DFT results

According to r2SCAN+rVV10, the Al(111)/1L InSe contact has a rigid work of separation of 0.343 J/m2, a vertical separation dz at the interface of 3.24 angstrom, a contact work function of 4.16 eV and a shift of the vacuum level caused by the 2D overlayer of 0.145 eV.